{"formula": "amorphous HfO2 with 6.7 F/nm²", "case": "ligand transfer F* + SnCl4 → Cl* + SnFCl3, which hands Cl to a top Hf atom (originally bonded to 5 F and 1 O), 1.19 nm² surface cell", "xc": "r2SCAN+rVV10", "remark": "one patch of a glass that a learned potential made; the surface is metastable, as it has a lower form", "ΔE_ZPE for the barrier measured from the adsorbed state [eV]": 0.00, "zero-point energy correction to the transition-state energy, relative to the separated reactants [eV]": 0.03, "ΔZPE of adsorption before reaction [eV]": 0.03, "zero-point correction to ΔEr, non-interacting reactants to non-interacting products [eV]": 0.00}
{"formula": "gaseous ZrCl3(OtBu)", "xc": "PBE0-D3(BJ)", "Zr-Cl bond distance, center to ligand [angstrom]": 2.347, "Zr-O bond distance, center to ligand [angstrom]": 1.856, "intrinsic atomic orbital partial charge on the central zirconium [e]": 1.36, "Bader partial charge on the Zr centre [e]": 2.44}
{"formula": "a-InGaZnO4 (cooling rate 3 K/ps)", "case": "In atom (with a share of the trapped electrons; neighbours O at 2.13, 2.23, 2.38 and 2.46 Å; nearest metal Ga at 3.14 Å; 3.99 Å from the defect) at interstitial H (charge -1; as a hydroxyl; nearest metals Zn at 2.4 Å, Ga at 2.5 Å, In at 2.6 Å, In at 2.7 Å and Zn at 3.0 Å)", "xc": "HSE06 ΔSCF on r2SCAN geometries", "remark": "not checked against measurements; a learned potential made the glass; it may ionize in a larger cell; metals trap two of the electrons, and in HSE06 such forms are almost never as stable as charge +1; includes a lasting rearrangement of the glass; without the cell's charged background, about 0.2 eV higher per unit of positive charge", "In 3d BE shift vs. mean In BE of the defect-free film [eV]": -0.93}
{"formula": "amorphous indium gallium zinc oxide with an atomic ratio of In:Ga:Zn = 1:3:6", "case": "Zn atom (bonded to 4 O; 2.64 Å from the defect) at interstitial H (charge +1; as a hydroxyl; nearest metals Zn at 2.4 Å, Zn at 2.5 Å, Zn at 2.5 Å, Zn at 2.6 Å and Ga at 2.8 Å)", "xc": "HSE06 on r2SCAN geometries", "remark": "such values missed their lab check; a learned potential made the glass", "⁶⁷Zn C_Q [MHz]": 29.0}
{"formula": "the reaction CHCHC* → CHC* + CH* on Al/Sc-terminated Al3Sc(111)", "xc": "harmonic transition-state theory on r2SCAN+rVV10//rev-vdW-DF2", "remark": "the same calculation in rev-vdW-DF2 missed its lab check on barriers; the saddle has no imaginary mode on a rigid slab", "decadic logarithm of the forward rate coefficient in s⁻¹ at 200 °C": -0.2, "decadic logarithm of the forward rate coefficient in s⁻¹ at 300 °C": 2.3, "decadic logarithm of the forward rate coefficient in s⁻¹ at 400 °C": 4.0, "common logarithm of the rate constant of the back reaction in s⁻¹ per site, at 300 °C and unit coverages": 4.5}
{"formula": "adsorbate-free Mo(110)", "case": "N atom (bonded to 2 C and Hf, and to Mo of the surface; one of 3 alike) of intact adsorbed HfCp(NMe2)3, θ = 0.89 nm⁻²", "xc": "r2SCAN ΔSCF on r2SCAN+rVV10 geometries", "remark": "not checked against measurements", "N 1s core-level shift relative to N bonded to 2 C and Hf in gas-phase HfCp(NMe2)3, with the work function of the adsorbate-free surface added [eV]": 0.57, "initial-state part of the N 1s shift (relative to N bonded to 2 C and Hf in gaseous HfCp(NMe2)3, after adding the adsorbate-free surface's work function) [eV]": 2.72, "final-state (screening) part of the N 1s shift (relative to N bonded to 2 C and Hf in gaseous HfCp(NMe2)3, after adding the adsorbate-free surface's work function) [eV]": -2.15}
{"formula": "dangling bond on an N atom bonded to two Si atoms close to the interface of nitrided SiO2 with Si(001)", "case": "1.9 Å into the amorphous SiO2 from interface 2, total charge -1, reaction: N-H + H in a bond of the channel → bare N + H2", "xc": "r2SCAN + harmonic transition-state theory", "remark": "one path at one site in one model; the bonds that change differ from those named; only H's modes are counted; no tunnelling; not checked against measurements", "kf,H/kf,D at 125 °C": 3.7, "kf,H/kf,D at 400 °C": 2.4}
{"formula": "In2O3 with an amorphous structure", "case": "O atom (bonded to 4 In at 2.06 to 2.32 Å), quenched structure 3, no defects", "xc": "HSE06 on r2SCAN geometries", "remark": "such values missed their lab check; a learned potential made the glass", "oxygen-17 quadrupolar coupling C_Q [MHz]": -1.54}
{"formula": "polar orthorhombic ZrO2 (space group Pca2_1) with 6.25% of the cations replaced by La and 6.25% by Ta", "case": "one Zr28La2Ta2O64 quasi-random supercell as a single-domain (001) film, equibiaxial strain of +2%, Voigt axes set with 1 on the long axis and 3 on the polarization vector counted from the fluorite structure", "xc": "r2SCAN+rVV10", "remark": "not checked against measurements", "stiffness matrix element C44 [GPa]": 76, "stiffness matrix element C55 [GPa]": 55, "stiffness matrix element C66 [GPa]": 88}
{"formula": "SiO2(101) (α-cristobalite, single SiOH: 4.9 nm⁻²)", "case": "surface O atom (bonded to H and Si, and to Hf of the adsorbate; level with the adsorbate-free surface's top heavy atom) beside the adsorbed product of the step O-HfCl3* + MeOH → O-HfCl2(OMe)* + HCl (earlier: HfCl4 binds at O-H and loses Cl as HCl), θ = 0.61 nm⁻²", "xc": "r2SCAN on r2SCAN+rVV10 geometries", "remark": "the product may have lower forms", "net Bader charge of the oxygen atom in the ground state [e]": -1.46, "net Bader charge of the core-ionized oxygen atom, core-hole charge included [e]": -0.90}
{"formula": "F on O's site in amorphous Ga-Zn oxide (Ga:Zn = 1:5)", "case": "at an O site originally bonded to Zn at 1.96 Å, Zn at 2.00 Å, Zn at 2.02 Å, Zn at 2.03 Å", "xc": "DFT-r2SCAN", "remark": "a learned potential made the glass; not checked against measurements; one site in one model; the ion has left its site, so it's more like an interstitial near a neutral vacancy; in a larger cell the conduction band may take its electrons", "transition level ε(+1/-1) measured down from the CBM [eV]": -0.73}
{"formula": "adsorbate-free Ru(0001)", "case": "N atom (bonded to N and O, and to Ru of the surface) of intact adsorbed N2O, θ = 0.99 nm⁻²", "xc": "r2SCAN+rVV10", "remark": "at best metastable, as a reacted form is lower", "nitrogen–nitrogen bond length [angstrom]": 1.36, "N-O bond distance [angstrom]": 1.37, "distance from adsorbate N to the bonded surface Ru atom [angstrom]": 2.13, "height h above the top non-H atom of the adsorbate-free slab [angstrom]": 2.0}
{"formula": "bare Cu(111)", "xc": "r2SCAN+rVV10", "work function [eV]": 4.94}
{"formula": "N vacancy near the interface of Si3N4 on the polar faces of GaN", "case": "1.5 Å into the amorphous Si3N4 from interface 1, the Ga face, (0001), of GaN against Si3N4, total charge +1, reaction: the N vacancy + H2 → 2 H on its cations", "xc": "HISS", "remark": "one path at one site in one model; the bonds that change differ from those named; not checked against measurements", "forward activation energy [eV]": 0.69, "barrier height for the reverse reaction [eV]": 1.06, "EFS − EIS [eV]": -0.38}
{"formula": "the reaction cyclo[CH2CH2CH2CH2CH2CH2]* → cyclo[CH2CH2CH2CH2CH2CH]* + H* on Ir(111)", "xc": "RPBE//rev-vdW-DF2", "remark": "not checked against measurements", "reaction energy for separately adsorbed reactants and products [eV]": 0.28}
{"formula": "gaseous LaCl2(NMe2)", "case": "name: dichloro(dimethylamido)lanthanum", "xc": "B2GP-PLYP-D3(BJ)//ωB97X-D3(BJ)", "remark": "not checked against measurements", "vertical IP [eV]": 8.43, "adiabatic ionization energy [eV]": 7.63, "EA (vertical) [eV]": 0.87, "AEA [eV]": 0.97, "E(neutral) − E(anion) at the anion's equilibrium geometry [eV]": 1.07}